hydroxylated monoclinic HfO2(-111), with 2.3 terminal OH and 2.3 bridging OH per nm², Nb atom (bonded to 5 Cl, and to O of the surface) of intact adsorbed NbCl5, coverage 0.76 per nm² | r2SCAN ΔSCF on r2SCAN+rVV10 geometries (remark: not checked against measurements; a bond of the surface opens; less sure, as electrons probably drifted into a level that the hole pulls down; less sure for a transition metal in a compound) | niobium 3d5/2 core-electron binding energy shift (ΔCEBE) from Nb bonded to 5 Cl in gaseous NbCl5: -1.97 eV | screening term in ΔE_B(Nb 3d5/2) relative to Nb bound to 5 Cl in NbCl5(g): -1.37 eV
(101) surface of α-cristobalite SiO2 bearing 2.4 trimethylsiloxy and 2.4 OH groups per square nanometer, Nb atom (bonded to 5 Cl, and to O of the surface) of intact adsorbed NbCl5, adsorbed at a surface density of 0.61 × 10¹⁴ per cm² | r2SCAN ΔSCF on r2SCAN+rVV10 geometries (remark: not checked against measurements; one of several forms of this termination; less sure, as electrons probably drifted into a level that the hole pulls down; less sure for a transition metal in a compound) | niobium 3d5/2 core-electron binding energy shift (ΔCEBE) from Nb bonded to 5 Cl in gaseous NbCl5: -1.74 eV | screening term in ΔE_B(Nb 3d5/2) relative to Nb bound to 5 Cl in NbCl5(g): -1.07 eV
Ir(111) surface with a 1/4 ML (2×2) oxygen overlayer in fcc hollow sites, Nb atom (bonded to 5 Cl, and to O of the surface) of intact adsorbed NbCl5, adsorbed at a surface density of 0.98 × 10¹⁴ per cm² | RPBE ΔSCF on r2SCAN+rVV10 geometries (remark: not checked against measurements; partly dissociated, with a bond stretched by over 18%; at best metastable, as a reacted form is lower; a bond of the surface opens; less sure for a transition metal in a compound) | shift in Nb 3d5/2 core ionisation energy (binding energy plus adsorbate-free surface work function) relative to niobium attached to 5 Cl in NbCl5 gas: -3.55 eV